Simulation summary

an O vacancy with added S near the interface of amorphous Al2O3 on amorphous InGaZnO4, 2.0 Å into the amorphous Al2O3 from interface 1 | hybrid DFT (HSE06) (remark: one site in one model) | net spin magnetic moment in charge state +1: 1 Bohr magnetons | nearest-neighbor distance of the S atom, to Al, charge state +1: 2.25 Å | IAO partial charge on S (charge state +1): -0.06 e | largest local magnetic moment by Hirshfeld analysis, on S, charge state +1: 0.59 Bohr magnetons